{"compound": "disodium sulfate-III", "method": "AM05", "formation energy per atom [eV/atom]": -1.81, "experiment": "formation enthalpy = -330.9 kcal/mol (III, 298 K)"}
{"compound": "InPdSr", "space_group": "#62", "method": "GGA-PBEsol", "incompressibility [GPa]": 61}
{"compound": "C6N6O3", "space_group": "#4", "method": "vdW-DF-cx", "theoretical smallest direct gap [eV]": 2.724}
{"compound": "Ga7InSe5S3", "space_group": "#156", "method": "r2SCAN+D3(BJ)", "electron effective mass m* [m_e]": 0.19}
{"compound": "Nb2CoAl4", "space_group": "Cm", "system": "spins alternating (010) planes", "method": "HSEsol", "theoretical band-gap energy [eV]": 0.00}
{"compound": "Mo4NbAl3", "space_group": "#123", "system": "(100) in-plane biaxial strain of -1.5%, no out-of-plane cell relaxation", "method": "PET-OMat-S (machine-learned potential)", "elastic strain energy [meV per atom]": 9.928, "avg. in-plane stress (+ = tension) [GPa]": -6.877}
{"compound": "CoMo5W2", "space_group": "#47", "method": "HISS", "cell volume per atom [Å³ per atom]": 15.0}
{"compound": "Mg3Au2", "space_group": "#166", "method": "RPA@r2SCAN", "formation energy per atom [eV/atom]": -0.25}
{"compound": "LaRbSe2", "space_group": "#166", "method": "HSE", "theoretical band-gap energy [eV]": 3.04}
{"compound": "Ge3AsO4F3", "space_group": "#1", "method": "GW (G₀W₀@HSE06)", "theoretical smallest direct gap [eV]": 6.744}
{"compound": "Hf2S2SeTe", "space_group": "#8", "system": "at 1 GPa", "method": "r2SCAN+D3(BJ)", "electronic density of states near the Fermi level (within about 0.2 eV) [states/eV per atom]": 0.060}
{"compound": "Ag5Pd4", "space_group": "#71", "system": "+3% isotropic strain within the (100) plane", "method": "PET-MAD-S 1.6 (machine-learned potential)", "cell volume per atom [Å³ per atom]": 16.8}
{"compound": "GaAl6ScP8", "space_group": "#156", "method": "GGA-PBEsol", "electron effective mass m* [m_e]": 2.59}
{"compound": "YPb2SbO6", "space_group": "#225", "method": "GGA-PBEsol", "electron effective mass m* [m_e]": 0.30}
{"compound": "SnHf3", "space_group": "#194", "method": "GGA-PBEsol", "cell volume per atom [Å³ per atom]": 20.9}
{"compound": "YSO", "space_group": "#1", "method": "HISS", "theoretical band-gap energy [eV]": 3.59}